Simulation summary

- Zn$_4$MgS$_4$Te (No. 1): SevenNet-l3i5 (machine-learned potential) transverse acoustic velocity v$_T$ in polycrystalline form 2.396 km s⁻¹, Debye temperature from elastic constants 283.3 K
- Ta6Mn4CoPd (I4/mmm): PBEsol transverse acoustic velocity v$_T$ in polycrystalline form 2.196 km s⁻¹, Debye temperature from elastic constants 303.5 K